Calculated properties

When the reaction Ru(tmm)(CO)3 → Ru(tmm)(CO)2* + CO (Ru(tmm)(CO)3 = tricarbonyl(trimethylenemethane)ruthenium) at a full inhibitor layer of methanesulfonic acid (bound by MeSO3H + OH* → CH3SO3* + H2O; 0.7 per nm²) on model SiOCH: methylated a-SiO2, 2.8 Si-CH3 nm⁻², 1.4 OH nm⁻² (1.45 nm² supercell) is calculated with ωB97M-V//r2SCAN+rVV10 (remark: not checked against measurements; one patch of a glass that a learned potential made; the slab may have a lower form), the transition-state energy (relative to the separated reactants) is 1.05 eV, the activation barrier (from the adsorbed state) is 1.58 eV, the shift of the transition-state energy by the inhibitor (inhibited less uninhibited surface, each at its best site) is -0.06 eV, the reaction energy (from the separated reactants to the adsorbed products) is 0.73 eV and the reaction energy (from the separated reactants to the separated products) is 0.97 eV. We ran r2SCAN ΔSCF on r2SCAN+rVV10 geometries on an O atom (bonded to H and C, and to Ru of the surface; donating an H bond to O) of intact adsorbed acetylacetone (enol) on adsorbate-free Ru(0001) (surface concentration Γ = 0.99 nm⁻²) (remark: its lab check passed, but had no case like this) and found that its core-level O 1s binding energy (from the Fermi level, calibrated to one measured line) is 532.65 eV. When one impact of a neutral 25 eV Ar atom on clean monoclinic HfO2(-111) surface (incident along the normal, on a line that passes 0.80 Å from O 1.2 Å below the top and 1.59 Å from Hf 1.2 Å below the top, slab at 0 K, at the moment of the greatest force on the projectile) is calculated with PBEsol on r2SCAN geometries (remark: not checked against measurements; one trajectory, not a mean), the potential energy (relative to the slab at rest and the projectile far away) is 12.22 eV. We ran rev-vdW-DF2 on the reaction Mo((CH3)3CN)2(N(CH3)2)2* → Mo((CH3)3CN)(N(CH3)2)2* + (CH3)3CN* on Mo(110) precovered with 9.1 H per nm² (1.75 nm² cell) (remark: this method missed its lab check on clean surfaces' barriers) and found that its activation barrier from the adsorbed reactant is 0.59 eV, its energy of the transition state relative to the gas-phase reactant is -3.58 eV and its energy of the transition state less that on the clean surface, both relative to the gas is 0.64 eV. We ran RPBE//rev-vdW-DF2 on the Al(CH3)Cl2 adsorbate on Rh(211) (remark: the same calculation in rev-vdW-DF2 missed its lab check; some starts fell apart, so it may be short-lived) and found that its adsorption energy (negative if bound) is -1.35 eV and its formation energy (against Al(s), CH4(g), HCl(g) and H2(g)) is -2.77 eV. When zinc blende AlN (cell relaxed to zero stress) is calculated with r2SCAN+rVV10, the lattice constant a is 4.365 Å. We ran r²SCAN on a Zn atom (bonded to 5 O at 1.94 to 2.25 Å) in amorphous In-Ga-Zn oxide (In:Ga:Zn = 1:3:2) (defect-free, quenched sample 1) (remark: such values missed their lab check; a learned potential made the glass) and found that its quadrupole coupling C_Q of ⁶⁷Zn is -20.7 MHz and its field-gradient asymmetry η is 0.45. When the reaction Ga(C2H5)* + 2 F* → Ga vacancy + GaF2(C2H5)(g) at a top Ga atom (originally bonded to 5 F) on GaF3(01-12) at its fivefold site (2.01 nm² surface cell) is calculated with HSE06-D3(BJ)//r2SCAN+rVV10 (remark: not checked against measurements; a state may be metastable), the desorption energy of the etch product is 3.35 eV. We ran r2SCAN+rVV10 with PBEsol's Born charges and ε∞ on Ti-site co-substituted SrTiO3 perovskite (1 Sc + 1 Nb, 8-f.u. cell) (lowest-energy config. found, stress = 0, SG P1, pseudocubic a ≤ b ≤ c, single domain, 0 K, const. strain) (remark: this method missed its lab check; a very soft mode makes the permittivity uncertain along one axis; functionals disagree over twofold along one direction; functionals give different space groups; the cell is polar, so this may be a frozen ferroelectric's response; omits the quantum motion that keeps real SrTiO3 non-polar) and found that its lowest principal static permittivity is 76.0, its middle principal static permittivity is 206 and its highest principal static permittivity is 278. When a Zn atom (bonded to 5 O; 3.76 Å from the defect) at an O vacancy (charge +2; the missing O was bonded to 2 In and 2 Zn; nearest metals In at 1.6 Å, Zn at 2.8 Å, In at 2.8 Å, Zn at 3.2 Å and Zn at 3.2 Å) in amorphous oxide of In and Zn in the atomic ratio 1:3 is calculated with LAK on r2SCAN geometries (remark: such values missed their lab check; a learned potential made the glass; includes a lasting rearrangement of the glass), the quadrupole coupling C_Q of ⁶⁷Zn is 17.8 MHz. We ran HSE06 + Boltzmann transport with a constant mean free path on A15 Nb3Al [Pm-3n] (r2SCAN structure) (remark: not checked against measurements; the lattice has imaginary phonons at 295 K in one or more functionals) and found that its transverse orbital magnetoresistance Δρ/ρ (averaged over three axes, with field times mean free path at 100 T nm) is 4.1 %, its transverse orbital magnetoresistance Δρ/ρ (averaged over three axes, with field times mean free path at 1000 T nm) is 77 %, its longitudinal orbital magnetoresistance Δρ/ρ (averaged over three axes, with field times mean free path at 100 T nm) is 1.5 % and its longitudinal orbital magnetoresistance Δρ/ρ (averaged over three axes, with field times mean free path at 1000 T nm) is 16 %. We ran r²SCAN on an O atom (bonded to 3 Ga; 2.98 Å from the defect) at interstitial H (charge -1; as a hydroxyl; nearest metals Ga at 2.3 Å, Ga at 2.5 Å, Ga at 2.6 Å, Ga at 2.9 Å and Ga at 3.2 Å) in amorphous Ga2O3 (a-Ga2O3) (remark: not checked against measurements; a learned potential made the glass; metals trap two of the electrons, and in HSE06 such forms are almost never as stable as charge +1; includes a lasting rearrangement of the glass; without the cell's charged background, about 0.2 eV higher per unit of positive charge; with the core hole its sign may differ) and found that its initial-state O 1s binding-energy shift (relative to its element's mean in the defect-free film) is 0.05 eV and its initial-state O 1s binding-energy shift (relative to the same atom without the defect) is 0.08 eV. We ran rev-vdW-DF2 on adsorbed layer of N atoms on Al-terminated Al3Ta(110) (surface cell area 1.4 nm²) (remark: the surface itself rearranges; at best metastable in rev-vdW-DF2; lies above a mixture of thinner and denser layers in rev-vdW-DF2; may be far too high, as forms that rebuild the surface were set aside) and found that its work function (8.6 per nm²) is 4.23 eV and its work function (10.8 per nm²) is 4.45 eV. When the vacancy–H complex (v(N)–H(i)) in h-BN [P6_3/mmc] (at the measured lattice, charge +1, spin 1/2, about Cs symmetry, nucleus: H with 1 B at 1.22 Å, part of the defect, 2.07 Å from the atom with the most spin) is calculated with PBEsol on HSE06 geometries (remark: this charge is never the stable one), the isotropic ¹H hyperfine coupling a is 174 MHz, the axial ¹H hyperfine coupling b (A∥ = a + 2b) is 12.3 MHz and the net spin on the atom (in its Voronoi cell) is 0.132 electrons. We ran r²SCAN on an O atom (bonded to 4 In; 3.62 Å from the defect) at an O vacancy holding two H (charge 0; as two H on metals; the missing O was bonded to 3 In; nearest metals In at 1.9 Å, In at 2.1 Å, In at 2.1 Å, In at 3.7 Å and In at 3.7 Å) in amorphous oxide of In and Ga in the atomic ratio 3:1 (remark: such values missed their lab check; a learned potential made the glass) and found that its quadrupole coupling C_Q of ¹⁷O is 3.05 MHz and its field-gradient asymmetry η is 0.59. We ran HSE06 (relaxed in HSE06) on interstitial O2 in low-density a-InGaZnO4 (5.53 g/cm³) (site next to a void, relaxing at q = 0 to triplet O2 with no O–metal bonds) (remark: a learned potential made the glass; not checked against measurements, and a related check on crystals missed; one site in one model; includes a lasting rearrangement of the glass) and found that its transition level below conduction band (0/-2) is 0.05 eV, its transition level below conduction band (0/-1) is 0.05 eV and its transition level below conduction band (-1/-2) is 0.05 eV. We ran CCSD(T)//PBE0-D3(BJ) on the gas-phase reaction NiF2 → NiF + F (remark: the program warned about an electronic state; a large T1 diagnostic) and found that its bond dissociation enthalpy at 298 K is 503.6 kJ/mol. When a vacancy of Si next to interstitial F in 4H-SiC [P63mc] (4H polytype, charge 0, spin 3/2, on the hexagonal site of Si, about Cs symmetry, nucleus: Si with 4 C at 1.83 to 1.90 Å, 1.83 Å from the atom with the most spin, mean of 4 alike) is calculated with HSE (remark: a state with opposed spins is lower; not HSE06's ground state), the net spin on the atom (in its Voronoi cell) is 0.013 electrons, the net s spin on the atom (in its PAW sphere) is -0.004 electrons, the net p spin on the atom (in its PAW sphere) is -0.009 electrons and the net d spin on the atom (in its PAW sphere) is 0.013 electrons. We ran LC-ωPBE-D3(BJ)/SMD//B3LYP-D4 on the aqueous cleavage of the Si-O bond of Si(OSi(OH)3)2F-OSi(OH)3 (a cluster model of SiO2) by water (microsolvated by 3 additional waters, in pure water, associative channel) (remark: this method missed its lab check) and found that its Gibbs energy barrier at 25 °C (largest rise from the reactants or any minimum reached first) is 59.2 kJ/mol and its log10 of the Eyring rate per bond in s⁻¹ (25 °C, in pure water) is 2.4. We ran r²SCAN on polar orthorhombic (Pca21) ZrO2 with Ce on 6.25% of the cation sites, with the dopants filling adjacent cation planes in turn, normal to the polar phase's c axis (stress-free, Zr30Ce2O64 cell) and found that its mean static permittivity (at fixed strain) is 27.5, its static permittivity along the long axis a (at fixed strain) is 22.9, its static permittivity along b (at fixed strain) is 29.1 and its static permittivity along the polar axis c (at fixed strain) is 30.4. We ran RPBE//rev-vdW-DF2 on cyclo-[CH2CH2CH2CH2CH] on Si-terminated Mo3Si(110) (remark: the same calculation in rev-vdW-DF2 missed its lab check) and found that its formation energy (against CH4(g) and H2(g)) is 4.81 eV. We ran optB88-vdW//rev-vdW-DF2 on the CN adsorbate on Ir(211) (remark: the same calculation in rev-vdW-DF2 missed its lab check) and found that its formation energy (against CH4(g), NH3(g) and H2(g)) is 1.66 eV. We ran ωB97M-V/SMD//B3LYP-D4 with no outer waters on aqueous [MnCl3(OH)]²⁻ (tetrahedral, sextet) and found that its HOMO energy is -8.505 eV, its LUMO energy (may be a diffuse state) is 0.763 eV, its continuum solvation energy is -746.1 kJ/mol and its dipole moment (about the center of mass) is 1.79 D. When the fourth transition state in the aqueous cleavage of the Si-N bond of Si(NHSiH3)2F-NHSiH3 (a cluster model of silicon nitride) by F⁻ (3 further explicit waters, etchant at 1 mol/L, associative path; at this point: Si-N breaks) is calculated with ωB97M-V/SMD//B3LYP-D4, the Si-N Wiberg bond order (bond to the leaving group) is 0.18, the intrinsic atomic orbital charge on the central Si is 1.82 e and the intrinsic atomic orbital charge on the leaving N is -0.97 e. When the band of the rock of CH3 bonded to C (mixed with the N-C stretch of CH3 bonded to N; the lower in wavenumber of 2 such; one mode per cell) at the reacting site after the step Si-H* + Hf(NEtMe)4 → Si-NEtMe* + HfH(NEtMe)3 on (2×1)-reconstructed Si(100) surface with each dimer atom capped by a single H (cell area 1.2 nm²) is calculated with rev-vdW-DF2 (remark: not checked against measurements; the product may have lower forms), the infrared intensity (per cell, field normal to the surface) is 22 km/mol. We ran HSE06-D3(BJ)//r2SCAN+rVV10 on the reaction Mo(C6H6)2 → Mo(C6H6)* + C6H6 on hydroxylated monoclinic ZrO2(-111), with 4.5 bridging OH per nm² (1.33 nm² cell) (remark: r2SCAN+rVV10 missed its lab check on barriers; a lower path may exist; from a constrained structure, not a true saddle) and found that its activation barrier (from the adsorbed state) is 2.20 eV. When the gas-phase reaction Zr(MeCp)(NMe2)3 → Zr(MeCp)H(NMe2)2 + MeN=CH2 is calculated with CCSD(T)//PBE0-D3(BJ) (remark: not checked against measurements; the saddle lies below the separated products), the activation enthalpy at 298 K (one step) is 174.0 kJ/mol. We ran LC-ωPBE-D3(BJ)/SMD//B3LYP-D4 on the aqueous Si(OH)3-CH2CH2SiH3 + H3O⁺ acid hydrolysis reaction (Si–C cleavage, cluster model of SiC or SiCO) (explicit solvation by 3 extra waters, 1 molar etchant, dissociative channel) (remark: this method missed its lab check; probably too high, as the hydronium must stay beside the bond) and found that its Gibbs energy of the reactant complex relative to the separated reactants (25 °C) is 27.8 kJ/mol, its Gibbs energy of the first transition state relative to the separated reactants (Si-C breaks and 2 H transfers, 25 °C) is 186.2 kJ/mol, its Gibbs energy of the intermediate relative to the separated reactants (with the bond broken and nothing in its place, 25 °C) is 113.7 kJ/mol and its Gibbs energy of the product complex relative to the separated reactants (25 °C) is -54.1 kJ/mol. We ran ωB97X-D3(BJ) on gaseous HfCl3(StBu)⁻ (doublet, anion of: (tert-butanethiolato)trichlorohafnium) and found that its Hirshfeld charge on the Hf atom is 0.35 e, its Hirshfeld charge on each Cl atom is -0.32 e, its Hirshfeld charge on the tert-butanethiolato ligand is -0.38 e, its Hirshfeld spin population on the Hf atom is 0.76, its lowest Hirshfeld spin population on one Cl atom is 0.03 and its highest Hirshfeld spin population on one Cl atom is 0.04. We ran scalar-relativistic r2SCAN on the manganese–hafnium neutral-atom pair in isolation (lowest state identified, negative values mean the hafnium end is negative) and found that its dipole moment (1.3 Å apart) is 0.23 D, its dipole moment (1.4 Å apart) is -0.04 D, its dipole moment (1.5 Å apart) is -0.18 D, its dipole moment (1.6 Å apart) is -0.29 D, its dipole moment (1.8 Å apart) is -0.07 D and its dipole moment (2 Å apart) is 0.84 D. When SrTiO3 perovskite (biaxially strained (111) film, ε = -1%, space group P-1) is calculated with LDA (remark: not checked against measurements), the strain energy relative to the stress-free cell is 12.9 meV per formula unit and the mean in-plane stress (positive if tensile) is -3.7 GPa. When a shorted capacitor of tetragonal (P4mm) PbTiO3 (001) between Ru-ended RuAl(001) electrodes (17 cation planes thick, ending in PbO, CsCl-type RuAl strained to fit the film, abrupt single-domain model, planes counted from the interface that the polarization points away from) is calculated with r2SCAN+rVV10 (remark: not checked against measurements; the electrode is strained by up to 8.0%), the density of states at the Fermi level in cation plane 7 is 1.3e-06 per eV per cation, the density of states at the Fermi level in cation plane 8 is 1.1e-06 per eV per cation, the density of states at the Fermi level in cation plane 9 is 1.6e-07 per eV per cation, the density of states at the Fermi level in cation plane 10 is 2e-06 per eV per cation, the density of states at the Fermi level in cation plane 11 is 3.9e-06 per eV per cation and the density of states at the Fermi level in cation plane 12 is 4.2e-05 per eV per cation.